First-principles data

formula, symmetry, case, functional, remark, result
Sr2UNiO6, #225, -, HSE06 hybrid DFT, -, formation energy -2.86 eV per atom
MnFe5PtCo, Amm2, at 5 GPa, r2SCAN meta-GGA, -, net magnetic moment 2.39 μB per atom
Al4Si3GeO14, #166, -, rigid-ion Morse (force field), -, volume 8.9 Å³ per atom
Sn3HfS3Se5, #156, -, r²SCAN+rVV10, -, volume 24.9 Å³ per atom
In2ZnSiO4, #12, (001) plane strained biaxially by +4.5%, PET-MAD-S 1.6 (machine-learned potential), -, volume 12.8 Å³ per atom
FeS6F2, #2, magnetic moments reversed on every other (010) plane, MS0, -, largest spin moment on one atom 3.615 μB
AgC2N3, #63, -, DFT (PBEsol), doubtful, hole mass (harmonic mean over directions) 1.241 m_e
C52H62Si2, #2, under 3 GPa pressure, r²SCAN+D3(BJ), -, longest distance from Si to its first shell of neighbours 1.881 Å; change in volume -14.13 %
Pb6STe5, #12, -, DFT (PBEsol), -, formation energy -0.38 eV per atom
hcp Al, -, -0.8% uniaxial strain parallel to [0001], r2SCAN meta-GGA, "doubtful: the k-mesh, or the interpolation on it, may be too coarse", "energy relative to the unstrained cell 0.699 meV/atom; uniaxial stress, positive in tension -1.728 GPa"
MgMn5Te6, P3m1, -, r2SCAN meta-GGA, -, hole mass (harmonic mean over directions) 0.336 m_e; largest spin moment on one atom 4.483 μB
SrPbW2O8, #82, -, HSE06 hybrid DFT, -, calculated smallest direct gap 5.230 eV; hole mass (harmonic mean over directions) 2.167 m_e